Simulation summary

Within r2SCAN, an O atom (bonded to 4 In; 2.07 Å from the defect) at interstitial H (charge -1; as a hydroxyl; nearest metals In at 2.4 Å, In at 2.5 Å, In at 2.8 Å, In at 2.9 Å and In at 2.9 Å) in amorphous In-Ga-Zn-O (In:Ga:Zn = 4:1:1) (remark: such values missed their lab check; a learned potential made the glass; it may ionize in a larger cell; metals trap two of the electrons, and in HSE06 such forms are almost never as stable as charge +1; includes a lasting rearrangement of the glass) is found to have a C_Q(¹⁷O) of 2.81 MHz and an EFG tensor asymmetry of 0.30.